DFT results

r²SCAN+rVV10 gives Rb3CePr2S6 (space group C2/m) a m_e*[010] of 0.65 m₀, a m_e*[100] of 0.65 m₀ and a m_e* (⊥ ab) of 0.74 m₀.